Simulation summary

[hybrid DFT (HSE06)] Sn3Pb4S5Se2 (space group Cm, monoclinic), neutral antisite sulfur on the lead sublattice (SPb) (site 1 of 4), 42-atom supercell, elemental reference states (remark: doubtful: it includes the strain energy of another functional's geometry): formation energy = 2.17 eV
[AM05] ScHfN2 (space group P63/mmc), neutral B interstitial, 32-atom cell, from the pure elements (remark: doubtful: it includes the strain energy of another functional's geometry): formation energy = 3.71 eV
[vdW-DF3-opt2] SbGaTe3 (space group P-1, triclinic), neutral antisite antimony on the tellurium sublattice (SbTe) (site 2 of 3), 30-atom supercell, elemental reference states (remark: doubtful: it includes the strain energy of another functional's geometry): formation energy = 0.75 eV
[DFT (r2SCAN)] Hf3Fe8Ga (space group Cm), neutral Fe vacancy (site 2 of 4), 36-atom cell, from the pure elements: formation energy = 3.19 eV
[DFT (r2SCAN)] Sr2RhCoSi2 (space group P-4m2), neutral Co-on-Si antisite, 24-atom cell, from the pure elements: formation energy = 3.02 eV
[hybrid DFT (HSE06)] ZnRh2B (space group P2_1/m, monoclinic), neutral boron vacancy (VB), 32-atom supercell, elemental reference states (remark: doubtful: it includes the strain energy of another functional's geometry): formation energy = 2.18 eV
[DFT (r2SCAN)] Zn2Cu2Sr3As4 (space group P-3m1, trigonal), neutral antisite copper on the arsenic sublattice (CuAs) (3-fold site), 33-atom supercell, elemental reference states: formation energy = 3.77 eV
[r2SCAN+SOC] YNi5B2 (space group Immm), neutral Y vacancy, 32-atom cell, from the pure elements: formation energy = 4.61 eV
[vdW-DF3-opt1] Cd4Mg2SeTe5 (space group Pmm2, orthorhombic), neutral tellurium vacancy (VTe) (site 4 of 5), 24-atom supercell, elemental reference states (remark: doubtful: it includes the strain energy of another functional's geometry): formation energy = 2.66 eV
[SevenNet-0 (machine-learned potential)] Al3Rh2Ni (space group P-3m1, trigonal), neutral rhodium vacancy (VRh), 36-atom supercell, elemental reference states: formation energy = 1.94 eV
[hybrid DFT (HSE06)] In2LaKCl6 (space group R3, rhombohedral), neutral chlorine vacancy (VCl) (site 1 of 2), 30-atom supercell, elemental reference states: formation energy = 4.04 eV
[DFT (r2SCAN)] Al2In6P7Sb (space group R3m, rhombohedral), neutral indium vacancy (VIn) (site 6 of 6), 48-atom supercell, elemental reference states: formation energy = 4.22 eV
[rVV10] NbW3S6Se2 (space group P-6m2), neutral W vacancy (site 2 of 2), 36-atom cell, from the pure elements: formation energy = 4.85 eV
[PET-OMat-S (machine-learned potential)] RhCu2Al3 (space group P-3m1), neutral Al vacancy (8-fold site), 36-atom cell, from the pure elements: formation energy = 1.69 eV
[PET-MAD-S 1.6 (machine-learned potential)] Ga4In2As5Sb (space group C2, monoclinic), neutral arsenic vacancy (VAs) (site 2 of 3), 24-atom supercell, elemental reference states: formation energy = 2.91 eV
[BEEF-vdW] Al7Ni (space group Fm-3m, cubic), neutral aluminum vacancy (VAl) (next to 10 Al and 2 Ni), Al-rich environment, 64 atoms per supercell: formation energy = 0.85 eV
[AM05] orthorhombic CsPbCl3 (space group Pnma), neutral Cl vacancy (site 2 of 2), 40-atom cell, from the pure elements (remark: doubtful: it includes the strain energy of another functional's geometry): formation energy = 3.11 eV
[DFT-PBEsol] MgCu6Si2 (space group P4/mmm), neutral Mg vacancy, 36-atom cell, from the pure elements: formation energy = 1.92 eV
[vdW-DF-C09] HfSc2S4 (space group Cmmm, orthorhombic), neutral scandium vacancy (VSc), 28-atom supercell, elemental reference states (remark: doubtful: it includes the strain energy of another functional's geometry): formation energy = 2.69 eV
[rVV10] Mo3WS4Te4 (space group P-6m2, hexagonal), neutral molybdenum vacancy (VMo) (next to 6 Te), 48-atom supercell, elemental reference states (remark: doubtful): formation energy = 2.22 eV
[GAM] Mn4V2GeSi (space group P4/mmm, tetragonal), neutral vanadium vacancy (Vac_V) (site 1 of 2), 32-atom supercell, elemental reference states (remark: doubtful: it includes the strain energy of another functional's geometry): formation energy = 2.58 eV
[MS-B86bl] CrSrLiF6 (space group P312, trigonal), neutral strontium interstitial (Sr_i), 27-atom supercell, elemental reference states (remark: doubtful: it includes the strain energy of another functional's geometry): formation energy = 0.56 eV
[PBEsol+D3] MgZn7O8 (space group Cm), neutral Zn vacancy (site 1 of 7), 32-atom cell, from the pure elements (remark: doubtful: it includes the strain energy of another functional's geometry): formation energy = 6.26 eV
[hybrid DFT (HSE06)] Nb2TaN3 (space group P-3m1, trigonal), neutral nitrogen vacancy (VN) (site 2 of 4), 48-atom supercell, elemental reference states (remark: doubtful: it includes the strain energy of another functional's geometry): formation energy = 3.17 eV
[DFT (r2SCAN)] IrRuLa2P2O2 (space group P-4m2, tetragonal), neutral iridium vacancy (VIr), 32-atom supercell, elemental reference states: formation energy = 2.07 eV
[DFT (r2SCAN)] Fe8TaZrHf2 (space group P3m1, trigonal), neutral hafnium vacancy (VHf) (next to 12 Fe, 3 Hf and 1 Ta), 36-atom supercell, elemental reference states: formation energy = 3.88 eV
[MACE-MPA-0 (machine-learned potential)] LaAu6 (space group C2/c), neutral La-on-Au antisite (site 2 of 3), 28-atom cell, Au-rich: formation energy = 2.15 eV
[hybrid DFT (HSE06)] Sn2Si5C4Ge3 (space group P1), neutral Si vacancy (site 2 of 5), 28-atom cell, from the pure elements (remark: doubtful: it includes the strain energy of another functional's geometry): formation energy = 0.43 eV
[DFT-PBEsol] Rb2ZnGe (space group Cmcm), neutral Zn vacancy, 32-atom cell, from the pure elements: formation energy = 1.51 eV
[DFT (LDA)] AlGaIn2P4 (space group Pm, monoclinic), neutral phosphorus interstitial (P_i), 32-atom supercell, elemental reference states (remark: doubtful: it includes the strain energy of another functional's geometry): formation energy = 2.71 eV
[DFT (r2SCAN)] Ca3AuIn3Ge2 (space group P31m), neutral H interstitial, 27-atom cell, from the pure elements: formation energy = 0.51 eV
[hybrid DFT (HSE06)] TiAl4GeO10 (space group Amm2, orthorhombic), neutral antisite titanium on the aluminum sublattice (TiAl) (site 2 of 2), 48-atom supercell, elemental reference states: formation energy = 0.40 eV